Computed values

GGA-PBEsol gives HfPd3Zn2 [P4/mmm] a minimum optical phonon frequency ω$_{min}$ at the Γ point (imaginary modes negative) of 73.02 1/cm.
r²SCAN+D4 gives Ga3AlN3Sb [Cm] (+1.2% biaxial strain in the (001) plane) a computed VBM–CBM gap of 0.00 eV.
optB86b-vdW predicts that tetragonal Ti$_3$MoC$_2$N$_2$ [P4mm, no. 99] has an E$_f$ of -1.22 eV/atom.
AM05 gives rhombohedral RbBrF$_6$ [R$\bar{3}$m, no. 166] (+1.5% biaxial strain in the (10-10) plane) a computed direct band gap of 4.204 eV.
HSE gives tetragonal Ca$_2$ZnSn [P4/mmm, no. 123] a θ$_D$^el of 263.1 K.
r²SCAN+rVV10 gives rhombohedral WTe$_3$Se$_8$ [R$\bar{3}$m, no. 166] (at 3 GPa) a density of electronic states g(E) within roughly 0.4 eV on either side of the Fermi level of 0.362 states/eV per atom.
sX-LDA predicts that trigonal Ga$_6$PSb$_5$ [P3m1, no. 156] has a computed VBM–CBM gap of 0.00 eV.
PET-OMAD-S (machine-learned potential) predicts that Ba2HfTiRh2As4 [C222] has a minimum optical phonon frequency ω$_{min}$ at the Γ point (imaginary modes negative) of 71.71 1/cm.